Simulation summary

formula	space group	theory	result	expt.
orthorhombic Au₆Cd₂CsMn	Cmmm	the learned potential PET-OMATPES, at its own relaxed structure and not DFT's	volume of the structure optimised with an ML potential alone 22.21 Å³ per atom; energy of formation from structural optimisation using only a machine-learning force field -0.176 eV atom⁻¹; MLIP E_hull (MLIP-relaxed structure) 117 meV/atom	-
monoclinic LiNaO₃Ti	C2/m	r2SCAN	calculated direct gap Eg^dir 3.68 eV	-
BaCeO3	R-3	r2SCAN	crystal density 5.83 g/cm3; energy relative to competing phases 69 meV/atom; cohesive energy 6.27 eV atom⁻¹	BaCeO3 (perovskite type, Pnma): density = 6.355 g/cm³ (X-ray cell volume)
orthorhombic Cs₂CuNbSe₄	Fddd	r2SCAN+rVV10	modulus of rigidity 7 GPa; elastic modulus (E) 18 GPa	-
tetragonal LiO₂V	I4₁/amd	r2SCAN+U	maximum spin polarization of the current over all directions 0.0 %; largest altermagnetic band splitting 0.00 eV; average altermagnetic spin splitting 0.000 eV; altermagnetic (AM) stabilisation energy ΔE = min(E_non-AM) − min(EAM) -3.9 meV per magnetic atom	-
monoclinic Ca₃Li₄N₆Si₂	C2/m	r2SCAN	magnetic moment per atom 0.00 μB per atom	-
orthorhombic hydrogen fluoride	Cmcm	derived from diffusion Monte Carlo on cohesion (with LDA's fixed nodes, against r2SCAN+rVV10)	reduction in cohesive energy by diffusion Monte Carlo -0.01 eV atom⁻¹	-
PbB2O3F2	P31m	HSE06	ΔEf -2.49 eV atom⁻¹	-
Li2Ce2Cu8Al7	C2/m	PBE	volume per atom 15.6 Å³ per atom	-
monoclinic lutetium oxychloride	C2/m	G0W0 with spin-orbit coupling	calculated bandgap energy 6.69 eV	-
orthorhombic MnO₄Ti	Cmmm	r2SCAN+rVV10	magnetic moment per atom 0.00 μB per atom	-
monoclinic B₄CoFe₃Y	P2₁/m	r2SCAN	B0 193 GPa	-